According to DFT-PBE, Sr2ZnMoO6 (space group Fm-3m) (-2% biaxial strain in the (110) plane) (remark: doubtful) has a harmonic mean of the directional hole effective masses of 0.705 m0. According to WC, Ni2PdSn (space group F-43m) has a formation enthalpy of -0.15 eV per atom. According to GFN1-xTB (tight binding), InGa2P3 (space group I-4m2) (-3.6% uniaxial strain along [100]) has a volume per atom of 23.0 Å³ per atom. According to DFT-r2SCAN, WC-type NbN (space group P-6m2) (P = 6 GPa) has a DOS near EF (about ±0.2 eV) of 0.087 states/eV per atom.